Calculated properties

LiSiON in #29 by hybrid DFT (HSE06) → calculated band gap 7.14 eV
Ag6ZnGa in #225 by DFT (r2SCAN) → density 9.73 g/cm³, energy above competing phases 39 meV/atom, cohesive energy 2.67 eV/atom, states at Fermi level 0.29 per eV per atom
alpha-AlF3 in R-3c by r2SCAN+rVV10 → lowest optical vibration at Γ 144 cm⁻¹, highest vibration at Γ, with the longitudinal shift 812 cm⁻¹
Li4ZnAl3 in #160 by DFT (r2SCAN) → calculated band gap 0.00 eV